Calculated properties

Task: estimate the PW91 result for Hf2RuTiO8 in C222, no. 21 (remark: doubtful: it includes the strain energy of another functional's geometry).
Answer: enthalpy of formation -2.8 eV atom⁻¹

Task: estimate the PBE result for MnCoPtNi in Pmmm, no. 47 (ε_biax = +3% in the (001) plane).
Answer: unit-cell parameter a 3.792 angstrom, lattice parameter b 3.805 angstrom, length of lattice vector c 3.625 angstrom, density 11.67 g/cm3, average nearest-neighbor distance 2.623 angstrom and shortest center-to-vertex distance in the Ni coordination polyhedron 2.623 angstrom